Computed values

formula	symmetry	lab value	method	formation energy [eV/atom]
monoclinic Cu<sub>3</sub>RuO<sub>5</sub>	#10	-	DFT-r2SCAN	-0.9
monoclinic CoRuO<sub>2</sub>(BO<sub>3</sub>)	#14	-	r²SCAN+U	-1.7
tetragonal Tc<sub>4</sub>Os<sub>3</sub>Al	#123	-	DFT-r2SCAN	-0.1
triclinic CuCoIn<sub>2</sub>Se<sub>5</sub>	#1	-	r²SCAN+rVV10	-0.5
Ca3Y7Co9RuC10	P2	-	DFT-r2SCAN	-0.2
cubic CoRh<sub>2</sub>Te<sub>4</sub>	#227	-	DFT-r2SCAN	-0.3
monoclinic Na<sub>2</sub>ZrS<sub>3</sub>	#12	-	r²SCANh	-1.7
tetragonal TaRhZn	#107	-	DFT-r2SCAN	-0.3
Ir2Si3	P-3m1	-	DFT-r2SCAN	-0.5
orthorhombic Fe<sub>3</sub>Co<sub>3</sub>Ga<sub>2</sub>	#47	-	DFT-r2SCAN	-0.2
rhombohedral Ta<sub>5</sub>Ge	#166	-	DFT-r2SCAN	0.0
tetragonal NbCo<sub>2</sub>	#139	NbCo2 (Fd-3m): formation enthalpy = -13.7 kcal/mol (298 K)	r²SCAN+D3	0.0
hexagonal TaFe<sub>3</sub>Ru<sub>4</sub>	#187	-	DFT-r2SCAN	0.1
BeB2ON2	P3m1	-	DFT-r2SCAN	-1.8
BaZnO	I4/mmm	-	DFT-r2SCAN	-1.8
RhIrAl2	P4/mmm	-	DFT-r2SCAN	-1.1